We ran r2SCAN on an In atom (neighbours O at 2.14, 2.15, 2.21, 2.21, 2.30 and 2.40 Å; nearest metal Ga at 3.14 Å; 4.56 Å from the defect) at an O vacancy holding one H (charge 0; as H on metal; the missing O was bonded to 2 Ga and 1 Zn; nearest metals Zn at 1.8 Å, Ga at 2.0 Å, Ga at 2.8 Å, Ga at 3.7 Å and Ga at 4.0 Å) in reduced-density amorphous InGaZnO₄ (ρ = 5.24 g cm⁻³) (remark: not checked against measurements; a learned potential made the glass; this method's Ga and In couplings were 30 to 70% too small in two measured radicals; the isotropic part lacks core polarization; this form is never the stable one in HSE06) and found that its a_iso(¹¹⁵In) is 110 MHz, its smallest-magnitude eigenvalue of the In-115 hyperfine matrix is 107 MHz, its ¹¹⁵In hyperfine coupling tensor principal component (intermediate in magnitude) is 107 MHz and its A_max(¹¹⁵In) (hyperfine principal value of largest magnitude) is 115 MHz.